Pt2NbS6 (C2/m, #12) | r2SCAN+rVV10 | DOS within ~0.2 eV of EF 0.564 states/eV per atom
LiYbMn2P2 (P-3m1) | LDA (remark: not the ground state; doubtful: differences from other cells or methods may come from unequal k-meshes, smearings or other settings) | DOS within ~0.2 eV of EF 0.697 states/eV per atom
NiAs-type NbS, -1.5% uniaxial strain along [11-20] | r2SCAN+SOC | DOS within ~0.2 eV of EF 0.654 states/eV per atom | Fermi velocity averaged over the Fermi surface 5.353 10⁵ m/s | strain energy per atom 1.769 meV per atom | uniaxial stress (tension positive) -2.393 GPa
Nd2MnIr4As3 (P-4m2, #115) | PBEsol (remark: doubtful) | DOS within ~0.2 eV of EF 1.435 states/eV per atom | spin polarization P close to the Fermi level 61.39 % | largest on-site spin moment 3.167 μB
Co2NiAl2 (R3m, #160) | PBEsol+SOC | DOS within ~0.2 eV of EF 0.996 states/eV per atom | largest on-site spin moment 1.050 μB | largest absolute orbital contribution to an atom's magnetic moment 0.055 μB
LiIrSn2 (Cmcm, #63) | PBEsol | DOS within ~0.2 eV of EF 0.371 states/eV per atom
HfTiVSe6 (Cm, #8), +3% uniaxial strain along [010] | r2SCAN+D3(BJ) | DOS within ~0.2 eV of EF 0.361 states/eV per atom | spin polarization P close to the Fermi level 60.92 % | largest on-site spin moment 1.483 μB | strain energy per atom 5.273 meV per atom | uniaxial stress (tension positive) 2.452 GPa
V3Ta5 (P4/mmm, #123) | PBEsol | DOS within ~0.2 eV of EF 1.559 states/eV per atom
RuIr4Si5 (Cmmm, #65) | LDA (VWN) | DOS within ~0.2 eV of EF 0.343 states/eV per atom
Pd3Co2 (Cmmm) | AM05 | DOS within ~0.2 eV of EF 1.072 states/eV per atom | spin polarization P close to the Fermi level -74.77 % | largest on-site spin moment 1.931 μB
Ta3Au5 (P4/mmm, #123) | LDA | DOS within ~0.2 eV of EF 0.769 states/eV per atom
UCuBi2 (P4/nmm, #129) | HSE06 (remark: not the ground state) | DOS within ~0.2 eV of EF 0.557 states/eV per atom | spin polarization P close to the Fermi level 58.18 % | largest on-site spin moment 2.316 μB
CuZnO2 (P3m1, #156) | r2SCAN+rVV10 | DOS within ~0.2 eV of EF 0.666 states/eV per atom | Fermi velocity averaged over the Fermi surface 2.211 10⁵ m/s
MgCu8 (I4/mmm), on the lattice of MgZn8 | PBEsol | DOS within ~0.2 eV of EF 0.348 states/eV per atom
V5S4 (I4/m, #87), +2.4% biaxial strain in the (100) plane, other dimensions held | PBEsol | DOS within ~0.2 eV of EF 0.680 states/eV per atom | strain energy per atom 15.11 meV per atom | average in-plane stress (σxx + σyy)/2 (tensile > 0) 7.177 GPa
B19 MoPt, +3% biaxial strain in the (001) plane | mBEEF | DOS within ~0.2 eV of EF 0.736 states/eV per atom | Fermi velocity averaged over the Fermi surface 3.595 10⁵ m/s | strain energy per atom 47.61 meV per atom | average in-plane stress (σxx + σyy)/2 (tensile > 0) 16.23 GPa
FePtPdNi (P2/m, #10) | WC | DOS within ~0.2 eV of EF 0.989 states/eV per atom | Fermi velocity averaged over the Fermi surface 3.032 10⁵ m/s | spin polarization P close to the Fermi level -63.01 % | largest on-site spin moment 3.093 μB
Pt5PbGe (P4/mmm, #123) | r2SCAN | DOS within ~0.2 eV of EF 0.138 states/eV per atom | arithmetic mean of the Voigt and Reuss shear moduli 59.74 GPa | Hill Young's modulus EH 162.5 GPa | elastic tensor component C11 263.7 GPa | elastic tensor component C12 185.4 GPa | elastic tensor component C13 147.9 GPa
B5N4Sb (Imm2, #44), on the lattice of B5N4As | vdW-DF3-opt1 | DOS within ~0.2 eV of EF 0.107 states/eV per atom
Na2IrBr5 (P4/mmm, #123) | r2SCAN (remark: doubtful: the cells may be in different spin or electronic states, so their differences needn't come from the stated change) | DOS within ~0.2 eV of EF 0.432 states/eV per atom
AlW4Mo5 (P4/mmm, #123) | PBEsol | DOS within ~0.2 eV of EF 0.685 states/eV per atom
BaAg2GaSe4 (I-42m, #121) | r2SCAN+SOC | DOS within ~0.2 eV of EF 0.380 states/eV per atom
Nb8Cu (I4/mmm) | r2SCAN | DOS within ~0.2 eV of EF 0.998 states/eV per atom
TeSe (P6_3mc, #186) | PBEsol | DOS within ~0.2 eV of EF 0.402 states/eV per atom | Fermi velocity averaged over the Fermi surface 3.207 10⁵ m/s | ΔE (vs. P1 phase) 375.0 meV per atom
Zr3Mn2Pd (P4/mmm) | BEEF-vdW (remark: doubtful: the average over energy may be far from the value at the Fermi level itself, and can even change the other way) | DOS within ~0.2 eV of EF 0.527 states/eV per atom
LaLuSbBi (R3m, #160) | LDA | DOS within ~0.2 eV of EF 0.162 states/eV per atom | Fermi velocity averaged over the Fermi surface 5.642 10⁵ m/s
HfTiCu (P4/nmm, #129) | MGGAC | DOS within ~0.2 eV of EF 0.453 states/eV per atom
Ti2GeN (R-3m, #166) | PBEsol | DOS within ~0.2 eV of EF 0.619 states/eV per atom | Fermi velocity averaged over the Fermi surface 4.096 10⁵ m/s | arithmetic mean of the Voigt and Reuss shear moduli 53.79 GPa | Hill Young's modulus EH 146.2 GPa | elastic tensor component C11 250.8 GPa | elastic tensor component C12 139.1 GPa
CdSnSeTe (Amm2, #38) | LDA (VWN) | DOS within ~0.2 eV of EF 0.361 states/eV per atom | Fermi velocity averaged over the Fermi surface 6.461 10⁵ m/s
Ba2CuO3 (Immm, #71), +1.2% biaxial strain in the (001) plane | LDA | DOS within ~0.2 eV of EF 0.111 states/eV per atom | strain energy per atom 2.147 meV per atom | average in-plane stress (σxx + σyy)/2 (tensile > 0) 2.013 GPa
TiNb3Co2Si4 (C2) | PBEsol | DOS within ~0.2 eV of EF 0.714 states/eV per atom | arithmetic mean of the Voigt and Reuss shear moduli 128.7 GPa | Hill Young's modulus EH 320.9 GPa | Poisson's ratio νH in the Hill approximation 0.246 | longitudinal sound speed in the polycrystalline material 7.550 km/s | polycrystalline transverse sound velocity 4.379 km/s
Ni2PdSn (Ama2, #40), at 4 GPa | PBEsol | DOS within ~0.2 eV of EF 0.512 states/eV per atom